Computed values

compound, symmetry, system, functional, result
BaSrHf₂O₆, P4/mmm, uniaxial strain ε = +1% along [001], SevenNet-l3i5 (machine-learned potential), volume 14.6 A^3/atom
calcium nitride hydride, P-3m1, -, HSE06@PBE, computed Eg^dir 2.928 eV
CoCu₂Al, R-3m, -, EAM (force field), volume 12.8 A^3/atom
Sc₂InAlO₆, R3, (0001) plane strained biaxially by -1%, PBE, lattice parameter a 5.215 Å; cell parameter along the c axis 14.29 Å; ρ 4.851 g/cc; mean NN distance 1.986 Å; shortest Al–neighbor distance in the first coordination shell 1.907 Å; longest center-to-vertex distance in the Al coordination polyhedron 1.997 Å